DFT results

model ruthenium native oxide, disordered RuO2 on Ru(0001), OH density 3.8 per nm², reaction O-H* + CoCp2 → O-Co(C5H5)* + CpH (CoCp2 = bis(cyclopentadienyl)cobalt), cell footprint 1.57 nm², gas pressure set to 10 Pa by transition-state theory on optB88-vdW//r2SCAN+rVV10 (remark: r2SCAN+rVV10 missed its lab check on sticking probabilities; crowded by its periodic images; its electronic state is in doubt; one patch of a glass that a learned potential made; the adsorbed molecule is an ion) -> log k (base 10, k in s⁻¹) for the surface reaction from the adsorbed state at 250 °C -4.8
wurtzite CoO(0001) with 5.7 bridging OH per nm² (a model of cobalt's native oxide), carrying the product of MoOF4 → MoOF3* + F*, reaction MoOF3* + H2 → MoHF3(OH)*, 1.40 nm² supercell by HSE06-D3(BJ)//r2SCAN+rVV10 (remark: not checked against measurements; its electronic state is in doubt; the precursor's own reaction is doubtful) -> activation energy from the adsorbed state 2.12 eV, apparent barrier (transition state vs. separated reactants) 2.00 eV, E(adsorbed products) − E(separated reactants) 1.13 eV
clean TiSi2(001) with the C54 structure, reaction C5H13O2Si* → C3H7* + C2H6O2Si* at a full inhibitor layer of trimethoxy(propyl)silane (bound by Si(nPr)(OMe)3 → SiC5H13O2* + CH3O*; 1.3 per nm²), 1.57 nm² supercell by transition-state theory on rev-vdW-DF2//r2SCAN+rVV10 (remark: r2SCAN+rVV10 missed its lab check on layers' densities and losses; other bonds change too; the products may lie far above their lowest places; the slab has a lower form; with estimated vibrations) -> log10(k_rev/s⁻¹) at 250 °C 5.4
clean Ru(0001), reaction [C6H5O]* + Hf(NMe2)4 → NMe2* + [C6H5O]Hf(NMe2)3* (Hf(NMe2)4 = tetrakis(dimethylamido)hafnium) at a full inhibitor layer of phenol (bound by phenol → C6H5O* + ½ H2; 2.5 per nm²), 1.57 nm² supercell by r2SCAN+rVV10 (remark: not checked against measurements; an unconfirmed saddle) -> apparent barrier (transition state vs. separated reactants) 0.65 eV, activation energy from the adsorbed state 1.58 eV
non-crystalline HfO2 with 6.7 surface OH groups per square nanometer, reaction [CH3S]* + HfCl4 → Cl* + [CH3S]HfCl3 at a full inhibitor layer of methanethiol (bound by MeSH + OH* → CH3S* + H2O; 3.3 per nm²), 1.19 nm² supercell by HSE06-D3(BJ)//r2SCAN+rVV10 (remark: not checked against measurements; one patch of a glass that a learned potential made) -> ΔE_rxn (separated reactants → separated products) 0.10 eV
bare TiN(100) slab, reaction Hf(OtBu)4 → C16H35HfO4* + H* (by C-H scission, with the H going to the surface's N; Hf(OtBu)4 = tetrakis(tert-butoxo)hafnium), cell footprint 1.78 nm², gas pressure set to 10 Pa by transition-state theory on optB88-vdW//r2SCAN+rVV10 (remark: r2SCAN+rVV10 missed its lab check on sticking probabilities; the product can fall back, so it assumes a further step that takes 1 s; the product is barely a minimum) -> log10 of the net rate per site in s⁻¹ at 150 °C, ignoring competing reactions -15.9, log10 of the net rate per site in s⁻¹ at 250 °C, ignoring competing reactions -13.0, log10 of the net rate per site in s⁻¹ at 350 °C, ignoring competing reactions -11.0, log10 of the net rate per site in s⁻¹ at 450 °C, ignoring competing reactions -9.5
non-crystalline Ta2O5 with 4.7 surface OH groups per square nanometer, tricarbonyl(trimethylenemethane)ruthenium adsorbed on a full inhibitor layer of butylphosphonic acid (bound by BuPO3H2 + OH* → PC4H10O3* + H2O; 4.7 per nm²), less one molecule per cell,, 1.27 nm² supercell by transition-state theory on r2SCAN+rVV10 (remark: not checked against measurements; one patch of a glass that a learned potential made; the reference layer relaxed to a lower form; the slab has a lower form; with estimated vibrations) -> Arrhenius E_des for intact molecular desorption at 250 °C 0.55 eV, log10 A (s⁻¹), molecular desorption, 250 °C 17.6, lg(k_des/s⁻¹), molecular desorption, T = 150 °C 10.9, lg(k_des/s⁻¹), molecular desorption, T = 250 °C 12.2, lg(k_des/s⁻¹), molecular desorption, T = 350 °C 13.1
clean Cu(111), reaction Ru(PhEt)(Et-chd) → Ru(Et-chd)* + PhEt* (Ru(PhEt)(Et-chd) = (1-ethyl-1,4-cyclohexadiene)(ethylbenzene)ruthenium) at a full inhibitor layer of 3-hexyne (bound by hexyne → C6H9* + ½ H2; 2.7 per nm²), less one molecule per cell,, cell footprint 1.48 nm², gas pressure set to 10 Pa by transition-state theory on optB88-vdW//r2SCAN+rVV10 (remark: not checked against measurements; a by-product's leaving isn't counted; from a constrained structure, not a true saddle; the inhibitors move aside, over an unknown barrier; the product can fall back, so it assumes a further step that takes 1 s; with estimated vibrations) -> log10 of the net rate per site in s⁻¹ at 150 °C, ignoring competing reactions -7.1, log10 of the net rate per site in s⁻¹ at 250 °C, ignoring competing reactions -8.1, log10 of the net rate per site in s⁻¹ at 350 °C, ignoring competing reactions -8.7
hydroxylated wurtzite ZnO(0001), with 5.6 bridging OH per nm², MoCl5 adsorbed on a full inhibitor layer of aniline (bound by aniline + OH* → C6H6N* + H2O; 4.9 per nm²), 1.44 nm² cell by transition-state theory on HSE06-D3(BJ)//r2SCAN+rVV10 (remark: not checked against measurements; the adsorbed precursor is ionized, so this holds only at about one per cell; the polar slab has an unscreened field; with estimated vibrations) -> Arrhenius E_des for intact molecular desorption at 400 °C 0.82 eV, lg(k_des/s⁻¹), molecular desorption, T = 250 °C 8.6, lg(k_des/s⁻¹), molecular desorption, T = 400 °C 10.4, lg(k_des/s⁻¹), molecular desorption, T = 550 °C 11.5
bare Si0.5Ge0.5(100), with buckled dimers (p(2×2)), reaction Si3H8 → SiH2(SiH3)* + SiH3*, 1.22 nm² cell, gas at 10 Pa by transition-state theory on optB88-vdW//r2SCAN+rVV10 (remark: r2SCAN+rVV10 missed its lab check on sticking probabilities; a higher saddle may lie on the way; a lower path may exist; an unconfirmed saddle; one random arrangement of the alloy; with estimated vibrations) -> log10 of the net rate per site in s⁻¹ at 150 °C, ignoring competing reactions 3.4, log10 of the net rate per site in s⁻¹ at 250 °C, ignoring competing reactions 2.5, log10 of the net rate per site in s⁻¹ at 350 °C, ignoring competing reactions 1.9, log10 of the net rate per site in s⁻¹ at 450 °C, ignoring competing reactions 1.0
amorphous WO3 with 4.1 OH/nm² (model of the native oxide on W), reaction [C2H3O2]* + MoCl5 → Cl* + [C2H3O2]MoCl4 at a full inhibitor layer of acetic acid (bound by AcOH + OH* → C2H3O2* + H2O; 3.4 per nm²), less one molecule per cell,, 1.46 nm² supercell by HSE06-D3(BJ)//r2SCAN+rVV10 (remark: not checked against measurements; one patch of a glass that a learned potential made) -> E(adsorbed products) − E(separated reactants) -0.70 eV, ΔE_rxn (separated reactants → separated products) -0.01 eV
β-Si3N4(0001) (surface groups per nm²: 6.0 Si-H, 6.0 NH), reaction Si-H* + Ru(dmbd)(CO)3 → Si-Ru(CO)3(dmbd·H)* (Ru(dmbd)(CO)3 = tricarbonyl(2,3-dimethylbutadiene)ruthenium), 1.50 nm² supercell by ωB97M-V//r2SCAN+rVV10 (remark: r2SCAN+rVV10 missed its lab check on barriers) -> activation energy from the adsorbed state 2.02 eV, apparent barrier (transition state vs. separated reactants) 1.31 eV
clean distorted cubic-phase TaN(100), tetrakis(dimethylamido)hafnium adsorbed on a full inhibitor layer of bis(dimethylamino)dimethylsilane (bound by SiMe2(NMe2)2 → SiC4H12N* + C2H6N*; 1.3 per nm²), 1.54 nm² supercell by r2SCAN+rVV10 (remark: not checked against measurements; its electronic state is in doubt; the ideal slab's distortion is peculiar to this cell) -> molecular ΔE_ads (negative for binding) -0.87 eV
methylated amorphous SiO2 with 2.8 Si-CH3/nm² and 1.4 OH/nm² (model of SiOCH), reaction O-H* + Al(iBu)3 → O-Al(iBu)2* + isobutane (Al(iBu)3 = triisobutylaluminium) at a full inhibitor layer of (dimethylamino)trimethylsilane (bound by SiMe3(NMe2) + H* → SiC3H9* + C2H7N; 0.7 per nm²), cell footprint 1.45 nm², gas pressure set to 10 Pa by transition-state theory on HSE06-D3(BJ)//r2SCAN+rVV10 (remark: not checked against measurements; one patch of a glass that a learned potential made; the slab may have a lower form; with estimated vibrations) -> log10 of the net rate per site in s⁻¹ at 150 °C, ignoring competing reactions -11.1, log10 of the net rate per site in s⁻¹ at 250 °C, ignoring competing reactions -9.7, log10 of the net rate per site in s⁻¹ at 350 °C, ignoring competing reactions -8.8
O-precovered W(110) (θ = 0.5 ML, threefold hollows, 2×1 structure), reaction Hf(NMe2)4 → Hf(NMe2)3* + NMe2* (Hf(NMe2)4 = tetrakis(dimethylamido)hafnium) at a full inhibitor layer of aniline (bound by aniline → C6H6N* + ½ H2; 3.5 per nm²), cell footprint 1.70 nm², gas pressure set to 10 Pa by transition-state theory on optB88-vdW//r2SCAN+rVV10 (remark: not checked against measurements; from a constrained structure, not a true saddle; the inhibitors move aside, over an unknown barrier; the product can fall back, so it assumes a further step that takes 1 s; with estimated vibrations) -> log10 of the net rate per site in s⁻¹ at 150 °C, ignoring competing reactions -28.7, log10 of the net rate per site in s⁻¹ at 250 °C, ignoring competing reactions -26.7, log10 of the net rate per site in s⁻¹ at 350 °C, ignoring competing reactions -25.7
hydroxylated hexagonal La2O3(0001), with 10.0 OH per nm², reaction MoO2Cl2 → MoO2Cl* + Cl* at a full inhibitor layer of aniline (bound by aniline + OH* → C6H6N* + H2O; 3.3 per nm²), 1.20 nm² cell by rev-vdW-DF2//r2SCAN+rVV10 (remark: not checked against measurements; from a constrained structure, not a true saddle; the constraint may raise the top; the slab has a lower form; the surface has many forms, and lower ones may exist) -> apparent barrier (transition state vs. separated reactants) 0.32 eV, activation energy from the adsorbed state 0.96 eV, ΔE_TS, inhibited minus uninhibited surface, each at its best site 2.98 eV
non-crystalline InGaZnO4 with 6.9 surface OH groups per square nanometer, reaction [C6H6N]* + Ru(tmm)(CO)3 → [C6H6N]Ru(tmm)(CO)2* + CO (Ru(tmm)(CO)3 = tricarbonyl(trimethylenemethane)ruthenium) at a full inhibitor layer of aniline (bound by aniline + OH* → C6H6N* + H2O; 4.3 per nm²), cell footprint 1.16 nm², gas pressure set to 10 Pa by transition-state theory on HSE06-D3(BJ)//r2SCAN+rVV10 (remark: not checked against measurements; from a constrained structure, not a true saddle; one patch of a glass that a learned potential made; the slab has a lower form; with estimated vibrations) -> log k (base 10, k in s⁻¹) for the surface reaction from the adsorbed state at 250 °C -28.4
amorphous MoO3 with 4.1 OH/nm² (model of the native oxide on Mo), reaction O-H* + Ru(EtCp)2 → O-Ru(EtCp)* + EtCpH (Ru(EtCp)2 = bis(ethylcyclopentadienyl)ruthenium) at a full inhibitor layer of butylphosphonic acid (bound by BuPO3H2 + OH* → PC4H10O3* + H2O; 3.4 per nm²), less one molecule per cell,, 1.46 nm² supercell by optB88-vdW//r2SCAN+rVV10 (remark: not checked against measurements; one patch of a glass that a learned potential made; the reference layer relaxed to a lower form) -> ΔE_rxn (separated reactants → separated products) 0.55 eV
GaN(0001) fully covered by OH and H2O in a 3:1 ratio, one per top Ga site, reaction O-H* + RuO4 → O-RuO3(OH)*, cell footprint 1.05 nm², gas pressure set to 10 Pa by transition-state theory on rev-vdW-DF2//r2SCAN+rVV10 (remark: this method missed its lab check on sticking probabilities; a higher saddle may lie on the way; a lower path may exist; other bonds change too; the polar slab has an unscreened field; the slab has a lower form) -> activation energy for reaction out of the adsorbed state from the Arrhenius equation at 250 °C 0.86 eV, log k (base 10, k in s⁻¹) for the surface reaction from the adsorbed state at 250 °C 2.5, log10(k_rev/s⁻¹) at 250 °C 11.1, log10 of the site-normalised forward rate (s⁻¹) at 250 °C, reverse step neglected -6.8
W-terminated WC(0001), bare, Mo(CO)6 adsorbed, 0.88 nm² supercell by transition-state theory on r2SCAN+rVV10 (remark: not checked against measurements) -> Arrhenius E_des for intact molecular desorption at 250 °C 5.20 eV, log10 A (s⁻¹), molecular desorption, 250 °C 21.0, lg(k_des/s⁻¹), molecular desorption, T = 150 °C -40.9, lg(k_des/s⁻¹), molecular desorption, T = 250 °C -29.0, lg(k_des/s⁻¹), molecular desorption, T = 350 °C -21.0, lg(k_des/s⁻¹), molecular desorption, T = 450 °C -15.3
rutile SnO2(110) bearing 4.7 on-top (terminal) OH and 4.7 bridging OH per square nanometre, reaction O-H* + Ru(tmm)(CO)3 → O-Ru(CO)3(tmm·H)* (Ru(tmm)(CO)3 = tricarbonyl(trimethylenemethane)ruthenium), 1.29 nm² supercell by rev-vdW-DF2//r2SCAN+rVV10 (remark: not checked against measurements; other bonds change too; sensitive to the slab's thickness) -> E(adsorbed products) − E(separated reactants) -0.14 eV
clean Ir(111), inhibitor layer of (dimethylamino)trimethylsilane (bound by SiMe3(NMe2) → SiC5H14N* + ½ H2), 1.59 nm² supercell by rev-vdW-DF2//r2SCAN+rVV10 (remark: r2SCAN+rVV10 missed its lab check on layers' densities and losses) -> saturation packing density, limited by available sites or by a loss of over 0.8 eV in energy gain relative to the first molecule 1.9 molecules per nm²
Cu2O(100) with 5.6 bridging OH per nm² (a model of copper's native oxide), carrying the product of MoCp2H2 → MoH(C5H5)2* + H*, H2 adsorbed, 1.43 nm² supercell by optB88-vdW//r2SCAN+rVV10 (remark: not checked against measurements) -> molecular ΔE_ads (negative for binding) -0.11 eV
bare tetragonal W2N(001), of the β-Mo2N type, full inhibitor layer of (dimethylamino)trimethylsilane (bound by SiMe3(NMe2) → SiC5H14N* + ½ H2), 1.46 nm² cell, 2.0 molecules per nm² by optB88-vdW//r2SCAN+rVV10 (remark: r2SCAN+rVV10 missed its lab check on layers' densities and losses; its electronic state is in doubt; the slab has a lower form) -> layer-averaged reaction energy per molecule -1.55 eV
bare NiAl(110) slab, reaction Hf(MeCp)2Me(OMe) → C14H19HfO* + H* (by C-H scission; Hf(MeCp)2Me(OMe) = methoxo(methyl)bis(methylcyclopentadienyl)hafnium), 0.92 nm² supercell by RPBE//r2SCAN+rVV10 (remark: r2SCAN+rVV10 missed its lab check on barriers) -> activation energy from the adsorbed state 1.22 eV, apparent barrier (transition state vs. separated reactants) 1.81 eV
silicon (100) surface, 2×1 dimer reconstruction, with one hydrogen atom on each dimer atom, MoO2Cl2 adsorbed, 1.18 nm² supercell by transition-state theory on HSE06-D3(BJ)//r2SCAN+rVV10 (remark: not checked against measurements; a lower, reacted state exists) -> lg(k_des/s⁻¹), molecular desorption, T = 150 °C 10.2, lg(k_des/s⁻¹), molecular desorption, T = 250 °C 11.4, lg(k_des/s⁻¹), molecular desorption, T = 350 °C 12.2, lg(k_des/s⁻¹), molecular desorption, T = 450 °C 12.8
H-terminated Co(0001) with one H atom in every fcc hollow, tricarbonyl(trimethylenemethane)ruthenium adsorbed, 0.84 nm² supercell by r2SCAN+rVV10 -> shortest H–H distance between the molecule and the surface 2.35 Å, net QTAIM (Bader) charge of the adsorbed species -0.03 e
hydroxylated monoclinic ZrO2 (-111) surface with a bridging OH density of 4.5 nm⁻², (benzene)(1,3-cyclohexadiene)ruthenium adsorbed, cell footprint 1.33 nm², gas pressure set to 10 Pa by transition-state theory on optB88-vdW//r2SCAN+rVV10 (remark: not checked against measurements) -> log10 of the equilibrium site occupancy (fraction of sites) by the intact molecule at 250 °C, neglecting reactions -5.2
non-crystalline Al2O3 with 7.2 surface OH groups per square nanometer, reaction [C6H6N]* + InMe3 → Me* + [C6H6N]InMe2 (InMe3 = trimethylindium) at a full inhibitor layer of aniline (bound by aniline + OH* → C6H6N* + H2O; 4.5 per nm²), cell footprint 1.11 nm², gas pressure set to 10 Pa by transition-state theory on HSE06-D3(BJ)//r2SCAN+rVV10 (remark: not checked against measurements; one patch of a glass that a learned potential made; the slab has a lower form; with estimated vibrations) -> log10 of the net rate per site in s⁻¹ at 150 °C, ignoring competing reactions -23.9, log10 of the net rate per site in s⁻¹ at 250 °C, ignoring competing reactions -19.9, log10 of the net rate per site in s⁻¹ at 350 °C, ignoring competing reactions -17.2
bare Mo(110), reaction MoCl5 → MoCl4* + Cl* at a full inhibitor layer of (dimethylamino)dimethyl(octyl)silane (bound by SiMe2(nOct)(NMe2) → SiC12H28N* + ½ H2; 2.6 per nm²), 1.54 nm² cell by r2SCAN+rVV10 (remark: not checked against measurements; from a constrained structure, not a true saddle) -> apparent barrier (transition state vs. separated reactants) -1.17 eV
bare Pt(111), reaction Ru(dmpd)2 → C14H21Ru* + H* (by C-H scission; Ru(dmpd)2 = bis(2,4-dimethylpentadienyl)ruthenium), 1.07 nm² cell, gas at 10 Pa by transition-state theory on r2SCAN+rVV10 (remark: this method missed its lab check on sticking probabilities; a higher saddle may lie on the way; its electronic state is in doubt) -> log10(k_rev/s⁻¹) at 250 °C 6.4, log10 of the reaction probability at 250 °C 0.0